Calculated properties

wurtzite AlN, C_N–Ca_Al center, charge -1, spin 1/2, about C3v symmetry, nucleus: Al with 4 N at 1.90 to 1.93 Å, 2.67 Å from the atom with the most spin | r²SCAN on HSE06 geometries (remark: the isotropic part lacks core polarization) | a_iso(²⁷Al) -12.8 MHz | ²⁷Al anisotropic hyperfine constant b (A∥ = a + 2b) 0.91 MHz